[ωB97M-V//ωB97X-D3(BJ)] the gas-phase dissociative electron attachment e⁻ + CF2=CH → CF2C⁻ + H, parent molecule: 2,2-difluorovinyl radical (remark: not checked against measurements): thermochemical threshold energy at 0 K = 2.04 eV
[CCSD(T)//ωB97X-D3(BJ)] gas-phase DEA channel IrH(CO)3 + e⁻ → IrH(CO)2⁻ + CO (remark: not checked against measurements): thermochemical threshold energy at 0 K = 0.19 eV
[PBE0-D3(BJ)//ωB97X-D3(BJ)] gas-phase ion-pair formation e⁻ + 1-C4H8 → CH3CHCHCH2⁺ + H⁻ + e⁻, parent molecule: 1-butene (remark: not checked against measurements): thermochemical threshold energy at 0 K = 10.21 eV
[ωB97M-V//ωB97X-D3(BJ)] I⁻ formation from gaseous FeI2(CO) by electron-induced ion-pair dissociation, leaving FeI(CO)⁺ (remark: not checked against measurements): thermochemical threshold energy at 0 K = 7.33 eV
[ωB97M-V//ωB97X-D3(BJ)] gas-phase dissociative electron attachment e⁻ + Ru(allyl)(cod) → Ru(allyl)⁻ + cod, cod: 1,5-cyclooctadiene (remark: not checked against measurements; a ground state's spin is unsure; spin-contaminated; lacks the spin-orbit correction): thermochemical threshold energy at 0 K = 2.65 eV
[r²SCAN-D4//ωB97X-D3(BJ)] gas-phase dissociative ionization e⁻ + ZnMe(NSi2H6) → Zn(NSi2H6)⁺ + CH3 + 2 e⁻ (remark: not checked against measurements): thermochemical threshold energy at 0 K = 11.37 eV
[B2GP-PLYP-D3(BJ)//ωB97X-D3(BJ)] OH⁻ formation from gaseous Zr(OH)4 by electron-induced ion-pair dissociation, leaving Zr(OH)3⁺ (remark: not checked against measurements): thermochemical threshold energy at 0 K = 10.01 eV
[PBE0-D3(BJ)//ωB97X-D3(BJ)] gas-phase dissociative ionization e⁻ + GeH3Et → GeH2Et + H⁺ + 2 e⁻ (remark: not checked against measurements): thermochemical threshold energy at 0 K = 17.10 eV